DFT results

| crystal | case | functional | remark | result |
|---|---|---|---|---|
| second intermediate in the aqueous cleavage of the B-N bond of B(OH)2-NHB(NH2)2 (a cluster model of boron nitride) by OH⁻ | 3 further explicit waters, etchant at 1 mol/L, associative path; at this point: adduct | ωB97M-V/SMD//B3LYP-D4 | - | B-N WBO (bond to leaving group) 0.51; q_IAO(central B) 0.87 e; IAO partial charge of the leaving nitrogen atom -0.75 e |
| gaseous (diethylamino)trimethylsilane (SiMe3(NEt2)) | C atom (bonded to 3 H and Si; one of 3 alike), isolated molecule | RPBE ΔSCF on r²SCAN+rVV10 geometries | - | C 1s ionization potential (IP, relative to vacuum, aligned to one experimental line) 289.53 eV; ΔBE(C 1s) vs. gas-phase CH4 (reference C bonded to 4 H) -1.31 eV |
| H-covered Si(111) (one H on each first-layer Si) after incorporating 2.6 HF units per nm² of surface | recoil ejection of SiF3 from the surface, kick along the outward normal to the group SiF3 as a whole, which has 1 Si-Si bond to the surface and whose Si lies 0.65 Å below the highest atom, 1.15 nm² cell at 0 K | r²SCAN molecular dynamics | not checked against measurements | estimated final outward KE of escaped SiF3 following a recoil of 5.535 eV 0.46 eV; estimated final outward KE of escaped SiF3 following a recoil of 6.066 eV 1.39 eV |
| gaseous SiMe3(nPr) | - | PBE0-D3(BJ) | - | smallest Si-C interatomic distance, central atom to ligand 1.876 Å; maximum Si-C distance between the central atom and its ligands 1.882 Å; partial charge on the central Si from IAO population analysis 1.19 e; q(Si) of the central atom from Bader analysis 2.84 e |
| gaseous GeH2(py) | name: dihydrido(pyridine)germanium | ωB97M-V//ωB97X-D3(BJ) | - | C 2p AO contribution to the excess-electron MO (optimized anion) 72 %; N 2p AO contribution to the excess-electron MO (optimized anion) 24 %; excess-electron orbital RMS radius (optimised anion) 2.0 Å |
| clean (111) surface of copper | reaction RuO4 → RuO4* (between the inhibitors) at a full inhibitor layer of butylphosphonic acid (bound by BuPO3H2 → PC4H10O3* + ½ H2; 5.4 per nm²), less one molecule per cell,, 1.48 nm² cell | optB88-vdW//r²SCAN+rVV10 | not checked against measurements; the inhibitors move aside, over an unknown barrier; the reference layer relaxed to a lower form; the top may be a constrained point on the way into the layer | ΔE_TS (vs. separated reactants) -0.04 eV |
| the gas-phase dissociation YHEt2 → YEt2 + H | - | B2GP-PLYP-D3(BJ)//ωB97X-D3(BJ) | not checked against measurements | D_0 3.06 eV |
| amorphous HfO2/amorphous SiO2 heterostructure | mean line of the regular O atoms inside the amorphous SiO2 in a stack | r²SCAN ΔSCF on HSE06 geometries | one small model of the interface; includes this model's interface dipole | O 1s binding energy shift relative to the average inside the amorphous HfO2 1.81 eV |
| unsupported (111) nanosheet comprising 5 cationic layers of orthorhombic Pbcn-ZrO2 | indexed on a 5.0 × 5.6 × 5.2 Å cell, with 2 × (O replaced by NH) on each face per 48 Å² cell | r²SCAN+rVV10 | not checked against measurements; the Pbcn crystal isn't quite a minimum; it may have no barrier to the lower form; sensitive to the arrangement of H; only metastable; the k-mesh can miss a band edge | EA (bulk band edge, mean of both faces) 2.12 eV |
| V_O–2F complex near the interface of a-SiO2 on a-InGaZnO4 | 2.2 Å into the amorphous InGaZnO4 from interface 2 | HISS | one site in one model; the defect moves or rebonds away from this site; an unsure charge correction; a lower structure may be missing; not checked against measurements | DFT reaction energy of passivation against F2 molecules, E_F at mid-gap in amorphous InGaZnO4 (negative values exothermic) -4.93 eV; E_pass for passivation with 2 HF molecules and H2 evolution, negative if exothermic, E_F = midgap of amorphous InGaZnO4 1.15 eV |
| gaseous Ni(thd)2 | thd: 2,2,6,6-tetramethyl-3,5-heptanedionato | PBE0-D3(BJ) | a ground state's spin is unsure | Ni-L bond length (L bound through O) 1.852 Å; partial charge on the central Ni from IAO population analysis 1.09 e; q(Ni) of the central atom from Bader analysis 1.18 e |
| a-SiO2 (4.1 OH/nm²) | C atom (in C5H9N2, which has no bond to the surface; bonded to H and 2 N) of reacted 1,3-dimethylimidazol-2-ylidene (turned into C5H9N2 (with H from the slab, with no bond to the surface)), coverage 0.69 per nm² | PBEsol ΔSCF on r²SCAN+rVV10 geometries | not checked against measurements; one small patch, and a learned potential made the glass; the surface is metastable, as it has a lower form; other products may be lower | core-level C 1s binding-energy shift (relative to C bonded to 2 N in gaseous IMe) 2.77 eV |